Computed values

| crystal | symmetry | case | method | remark | substitutional energy [eV] |
|---|---|---|---|---|---|
| Ba4Nb2O9 | P63/m | substitutional Ta impurity at the Nb site, substitution level 1/4 | SCAN | doubtful: it includes the strain energy of another functional's geometry | -1.09 |